DFT results

Formula  Symmetry  Case  Functional  Result
YTiB4  #65  -  r2SCAN  bulk modulus 195 GPa
AgCuTiTe3  #12  -  r2SCAN  volume 25.2 Å³/atom
KSrCu2Te4  #107  (107) face  r2SCAN+rVV10  surface energy 0.46 J/m2
MgIr3  #194  -  r2SCAN, with independent particles  film's extinction coefficient k at 193 nm 2.02; film's refractive index n at 193 nm 1.35; thickness for an optical density of 3 at 193 nm 55 nm